* bare GaAs(110) slab, etch step COF2(g) → COF (on 1 As) + F (on 1 Ga) (COF2 breaking its C-F bond), 1.35 nm² surface cell: rev-vdW-DF2//r²SCAN+rVV10 (remark: not checked against measurements; the path starts from an adduct; the saddle covers only a later part of the step) E(TS) − E(adsorbed reactants) 0.02 eV, saddle-point energy relative to the separated-reactant asymptote -0.32 eV, overall energy barrier (largest rise from any state to a later one) 0.02 eV
* non-crystalline Si3N4 with surface concentrations [NH2] = 4.3 nm⁻² and [NH] = 4.3 nm⁻², etch step (*N)Si(OH)3 + H2O(g) → *NH + Si(OH)4(g) (H2O breaking the last Si-N back bond; once the site has reacted with 2 H2O), four-coordinate Si site, Si-O = 1.63/1.64/1.64 Å and Si-N = 1.71 Å in the initial state, 1.71 Å bond dissociates, 1.16 nm² periodic cell: RPBE//r²SCAN+rVV10 (remark: r2SCAN+rVV10 missed its lab check on barriers; its edge-sharing tetrahedra may be unusually reactive; one patch of a glass that a learned potential made; one site of one small amorphous model; the surface is metastable, as it has a lower form) E(TS) − E(adsorbed reactants) 1.56 eV, saddle-point energy relative to the separated-reactant asymptote 1.43 eV, backward barrier from the surface-bound products 1.42 eV
* α-AlF3(01-12) at the pentacoordinated surface site, ligand transfer F* + SOCl2 → Cl* + SOFCl, which hands Cl to a top Al atom (originally bonded to 5 F), 1.92 nm² surface cell: HSE06-D3(BJ)//r²SCAN+rVV10 (remark: r2SCAN+rVV10 missed its lab check on barriers; a higher saddle may lie on the way; a lower path may exist; the barrier may be largely the molecule's release from another site) forward activation barrier starting from the adsorbed reactant 1.75 eV, saddle-point energy relative to the separated reactants 0.29 eV, backward barrier from the adsorbed product state 0.20 eV
* SiO2(101) surface in the α-cristobalite phase with a silanol number of 4.9 OH/nm² (single silanols), etch step (*NH)SiF3 + HF(g) → *NH2 + SiF4(g) (HF breaking the last Si-N back bond), 1.63 nm² surface cell: rev-vdW-DF2//r²SCAN+rVV10 (remark: r2SCAN+rVV10 missed its lab check on barriers; the reference surface relaxed to a lower form; the saddle covers only part of the step) E(TS) − E(adsorbed reactants) 0.80 eV, saddle-point energy relative to the separated-reactant asymptote 0.23 eV, reverse barrier from an intermediate 0.96 eV
* H-terminated Ge(111) (one H per surface Ge atom), etch step (*Ge)SiHCl2 → *GeH + SiCl2(g) (SiCl2 leaving), 1.25 nm² surface cell: r²SCAN+rVV10 (remark: this method missed its lab check on barriers) forward barrier height ΔE‡ 2.12 eV, effective barrier (largest energy rise from an earlier to a later state along the pathway, including desorption) 2.15 eV
* clean aluminum (111) surface, reaction N2H4 → NH2* + NH2* (dissociative adsorption), 1.10 nm² surface cell: rev-vdW-DF2//r²SCAN+rVV10 (remark: r2SCAN+rVV10 missed its lab check on barriers; a structure isn't fully relaxed) surface reaction barrier from the adsorbed reactant, E_act 0.41 eV, ΔETS with reactants at infinite separation as reference -0.44 eV, Ea,rev 1.91 eV
* H-terminated Si(110) (one H per surface Si atom), etch step (*Si)(*SiH)2Si(NH2) + HCl(g) → (*Si)(*SiH)SiCl(NH2) + *SiH2 (HCl breaking the Si-Si chain bond), 1.25 nm² surface cell: HSE06-D3(BJ)//r²SCAN+rVV10 (remark: r2SCAN+rVV10 missed its lab check on barriers) E(TS) − E(adsorbed reactants) 1.78 eV, saddle-point energy relative to the separated-reactant asymptote 1.34 eV, Ea,rev 0.49 eV
* hydroxyl-covered α-Al2O3(0001) surface bearing 15.3 bridging OH groups nm⁻², reaction CoCp(CO)2 → Co(C5H5)(CO)* + CO (neutral ligand's displacement), 1.37 nm² surface cell: HSE06-D3(BJ)//r²SCAN+rVV10 (remark: not checked against measurements; a spin crossing wasn't calculated; a structure isn't fully relaxed; its electronic state is in doubt) surface reaction barrier from the adsorbed reactant, E_act 1.47 eV, ΔETS with reactants at infinite separation as reference 0.60 eV, backward barrier from the adsorbed products 0.04 eV
* bare GaSb(110) slab, etch step *SbH + HCl(g) → Cl (on 1 Ga) + *SbH-H (HCl splitting its H-Cl bond; once the site has reacted with 1 HCl), 1.58 nm² surface cell: RPBE//r²SCAN+rVV10 (remark: not checked against measurements) E(TS) − E(adsorbed reactants) 0.67 eV, saddle-point energy relative to the separated-reactant asymptote 0.57 eV, Ea,rev 0.57 eV
* clean diamond(100)-(2×1) surface with symmetric dimers, etch step CHF3(g) → CF2 (near the surface, with no covalent bond to it) + F (on 1 C) + H (on 1 C) (CHF3 breaking its C-F bond), 1.01 nm² surface cell: RPBE//r²SCAN+rVV10 (remark: not checked against measurements; its electronic state is in doubt; other bonds change too; r2SCAN+rVV10's magnetism here may be an artefact) E(TS) − E(adsorbed reactants) 1.85 eV, saddle-point energy relative to the separated-reactant asymptote 1.99 eV, Ea,rev 2.32 eV, overall energy barrier (largest rise from any state to a later one) 1.99 eV
* hydroxylated monoclinic HfO2(001) surface bearing 7.6 bridging OH per nm², reaction O-H* + O-BCl2* → (O)2BCl* + HCl (later ligand exchange; following O-H* + BCl3 → O-BCl2* + HCl; the grafted B is bonded to two O of the surface), 1.06 nm² supercell: HSE06-D3(BJ)//r²SCAN+rVV10 (remark: r2SCAN+rVV10 missed its lab check on barriers; a lower path may exist; the initial surface has a lower form; the products lie above the transition state; the saddle covers only part of the step) barrier height ΔE‡ 0.40 eV
* hexagonal La2O3(0001) hydroxylated to 10.0 OH/nm², reaction O-H* + Ti(NMe2)4 → O-Ti(NMe2)3* + HNMe2 (first ligand exchange), 1.20 nm² surface cell: ωB97M-V//r²SCAN+rVV10 (remark: r2SCAN+rVV10 missed its lab check on barriers) surface reaction barrier from the adsorbed reactant, E_act 0.34 eV, ΔETS with reactants at infinite separation as reference -0.96 eV, backward barrier from the adsorbed products 1.00 eV, overall reaction barrier, maximum energy rise from any state to a subsequent state, including product desorption 0.34 eV
* amorphous phase of TiSi2O6, reaction Si-O + H2O → Si-OH + H-O of one molecule with one Si-O bond, avg. over 3 typical bond sites: r²SCAN+rVV10 (remark: barely checked against measurements; a learned potential made the glass; probably about 0.2 eV too low, to judge by coupled cluster on molecules; the search is unsure in glasses with a metal; at some sites the attacked bond doesn't fully break; at some sites a higher saddle may lie on the way; at some sites it includes the molecule's move from another atom, where it may react more easily) activation energy relative to the molecule's lowest-energy state next to the bond 1.75 eV
* monoclinic-phase ZrO2(-111) with no adsorbates, reaction ZnEt* → Zn* + Et* (further dissociation; following ZnEt2 → ZnEt* + Et*; the grafted Zn is bonded to one O of the surface), 1.33 nm² surface cell: HSE06-D3(BJ)//r²SCAN+rVV10 (remark: not checked against measurements; the saddle may be that of another motion) E_act 2.09 eV, Ea,rev -0.01 eV, overall energy barrier (largest rise from any state to a later one) 2.10 eV
* Ge(001)-(2×1):H surface, apart from the reacting sites, reaction SiHCl3(g) → SiCl3* + H* (dissociative adsorption; SiCl3 goes to the Sn atom and H to the Ge atom) at the two atoms of one dimer (bare Ge and bare Sn), 2.56 nm² surface cell: rev-vdW-DF2//r²SCAN+rVV10 (remark: r2SCAN+rVV10 missed its lab check on barriers) surface reaction barrier from the adsorbed reactant, E_act 0.85 eV, ΔETS with reactants at infinite separation as reference 0.45 eV, Ea,rev 1.61 eV, overall energy barrier (largest rise from any state to a later one) 0.85 eV
* clean InAs(001)-β2(2×4), reaction HCl(g) → Cl* + H* (dissociative adsorption) at the two atoms of one dimer (bare As and bare As), the dimer is a top one, 2.96 nm² cell: r²SCAN+rVV10 (remark: this method missed its lab check on barriers) surface reaction barrier from the adsorbed reactant, E_act 1.05 eV, ΔETS with reactants at infinite separation as reference 0.69 eV, Ea,rev 0.20 eV
* 2×2-reconstructed InN(0001) surface with N adatoms and H coverage, reaction Ga(CH3)3(g) + H* → Ga(CH3)2* + CH4(g) (exchange with a surface group; the molecule's C atom bonds to the surface group's H atom, and the rest of the molecule stays on the surface) at a surface N adatom, 1.30 nm² surface cell: HSE06-D3(BJ)//r²SCAN+rVV10 (remark: not checked against measurements) Ea (relative to an intermediate) 1.90 eV, ΔETS with reactants at infinite separation as reference -0.48 eV, reverse barrier from an intermediate 1.82 eV
* otherwise clean AlN(11-20), reaction H2O(g) + H* → OH* + H2(g) (exchange with a surface group; the molecule's H atom bonds to the surface group's H atom, and the rest of the molecule stays on the surface) at a surface Al atom, 1.07 nm² cell: HSE06-D3(BJ)//r²SCAN+rVV10 (remark: not checked against measurements; a lower path may exist; the saddle may be that of another motion) E(TS) − E(adsorbed reactants) 1.46 eV, saddle-point energy relative to the reactant asymptote -0.60 eV, backward activation energy from the adsorbed product complex 0.19 eV, effective barrier with desorption included (largest climb from any state to a later one along the reaction path) 1.57 eV
* bare GaN(10-10) surface, reaction Ga(CH3)3(g) → Ga(CH3)2* + CH3* (dissociative adsorption; Ga(CH3)2 goes to the N atom and CH3 to the Ga atom) at two top atoms that face each other across a trough (bare Ga and bare N), 1.32 nm² surface cell: r²SCAN+rVV10 (remark: this method missed its lab check on barriers) surface reaction barrier from the adsorbed reactant, E_act 0.02 eV, ΔETS with reactants at infinite separation as reference -1.65 eV, Ea,rev 0.36 eV
* hydroxylated bixbyite In2O3(111), with 3.4 bridging OH per nm², reaction OH* + NH3 → NH2* + H2O (surface group's replacement), 1.78 nm² cell: ωB97M-V//r²SCAN+rVV10 (remark: not checked against measurements; the barrier may be largely the molecule's release from another site) surface reaction barrier from the adsorbed reactant, E_act 1.03 eV, ΔETS with reactants at infinite separation as reference -0.04 eV, backward barrier from the adsorbed products 0.41 eV, overall reaction barrier, maximum energy rise from any state to a subsequent state, including product desorption 1.36 eV
* Ru(10-10) whose terrace holds 1.1 O atoms per nm², etch step *Ru + *O → RuO(g) (the Ru is an adatom, and takes O from the terrace), 0.92 nm² surface cell: r²SCAN+rVV10 (remark: not checked against measurements; a structure isn't fully relaxed; its electronic state is in doubt; r2SCAN+rVV10's magnetism here may be an artefact) E_act 0.76 eV, backward barrier from the adsorbed product state 0.74 eV
* bare AlSb(110) surface, reaction Ga(CH3)3(g) → Ga(CH3)2* + CH3* (dissociative adsorption; Ga(CH3)2 goes to the Sb atom and CH3 to the Al atom) at two bonded surface atoms (bare Al and bare Sb), 1.61 nm² surface cell: r²SCAN+rVV10 (remark: this method missed its lab check on barriers; a lower path may exist; no saddle was found) activation energy from the start of the reaction path 0.00 eV
* (110) surface of AlAs, otherwise clean, reaction Cl* + H* → HCl(g) (recombinative desorption) at two bonded surface atoms (Al-Cl and As-H), 1.36 nm² supercell: r²SCAN+rVV10 (remark: this method missed its lab check on barriers) barrier height ΔE‡ 1.51 eV, backward activation energy from the adsorbed product complex 0.13 eV, effective barrier with desorption included (largest climb from any state to a later one along the reaction path) 1.82 eV
* clean gold (111) surface, reaction H2O → OH* + H* (dissociative adsorption), 1.16 nm² surface cell: r²SCAN+rVV10 (remark: this method missed its lab check on barriers) surface reaction barrier from the adsorbed reactant, E_act 1.77 eV, ΔETS with reactants at infinite separation as reference 1.44 eV, Ea,rev 0.19 eV, overall energy barrier (largest rise from any state to a later one) 1.77 eV
* sixfold-coordinated site on ScF3(100), ligand transfer F* + AlCl(CH3)2 → Cl* + AlF(CH3)2, which hands Cl to a top Sc atom (originally bonded to 6 F), 1.62 nm² surface cell: HSE06-D3(BJ)//r²SCAN+rVV10 (remark: r2SCAN+rVV10 missed its lab check on barriers; a higher saddle may lie on the way; a lower path may exist) forward activation barrier starting from the adsorbed reactant 0.67 eV, saddle-point energy relative to the separated reactants -1.57 eV, backward barrier from the adsorbed product state 1.01 eV, overall activation energy with desorption included, taken as the largest climb from any state to a later one 2.48 eV
* GaF3(01-12) with one added GaF3 unit, ligand transfer F* + AlCl(CH3)2 → CH3* + AlFCl(CH3), which hands CH3 to the added Ga atom (originally bonded to 6 F), 2.01 nm² cell: HSE06-D3(BJ)//r²SCAN+rVV10 (remark: r2SCAN+rVV10 missed its lab check on barriers; a higher saddle may lie on the way; a lower path may exist; the barrier may be largely the molecule's release from another site) forward activation barrier starting from the adsorbed reactant 1.71 eV, saddle-point energy relative to the separated reactants -0.50 eV, backward barrier from the adsorbed product state 1.10 eV
* InSb (110) surface, otherwise clean, reaction CH3* + H* → CH4(g) (recombinative desorption) at two top atoms that face each other across a trough (In-CH3 and Sb-H), 1.80 nm² surface cell: rev-vdW-DF2//r²SCAN+rVV10 (remark: r2SCAN+rVV10 missed its lab check on barriers) E_act 0.79 eV, backward barrier from the adsorbed products 2.01 eV
* 4H-polytype SiC(0001) otherwise covered by H, reaction H(g) + SiH2Cl* → SiH2* + HCl(g) (abstraction by a radical) at a surface Si atom, neighbouring Si atom carrying H, lateral cell area 0.98 nm²: ωB97M-V//r²SCAN+rVV10 with a CCSD(T) cluster correction (remark: r2SCAN+rVV10 missed its lab check on barriers) surface reaction barrier from the adsorbed reactant, E_act 0.65 eV, ΔETS with reactants at infinite separation as reference 0.65 eV, backward barrier from the adsorbed products 0.93 eV, overall reaction barrier, maximum energy rise from any state to a subsequent state, including product desorption 0.65 eV
* otherwise clean Si(001)-2×1, reaction Br* + H* → HBr(g) (recombinative desorption) at facing atoms of two dimer rows (Si-Br and Ge-H), 2.36 nm² cell: RPBE//r²SCAN+rVV10 (remark: r2SCAN+rVV10 missed its lab check on barriers; a state with two lone dangling bonds may have a lower, spin-polarized form; no saddle was found) barrier height ΔE‡ 1.47 eV
* amorphous-phase HfOF2, ligand transfer F* + BCl3 → Cl* + BFCl2, which hands Cl to a top Hf atom (originally bonded to 6 F), 1.39 nm² surface cell: RPBE//r²SCAN+rVV10 (remark: r2SCAN+rVV10 missed its lab check on barriers; a lower path may exist; one site of one small amorphous model; the barrier may be largely the molecule's release from another site) forward activation barrier starting from the adsorbed reactant -0.02 eV, saddle-point energy relative to the separated reactants 0.62 eV, backward barrier from the adsorbed product state 0.64 eV
* bare InP(110), reaction TiCl4 → TiCl3* + Cl* (dissociative adsorption), 1.47 nm² cell: HSE06-D3(BJ)//r²SCAN+rVV10 (remark: r2SCAN+rVV10 missed its lab check on barriers) surface reaction barrier from the adsorbed reactant, E_act 0.15 eV, ΔETS with reactants at infinite separation as reference -1.36 eV, Ea,rev 0.24 eV, overall energy barrier (largest rise from any state to a later one) 0.15 eV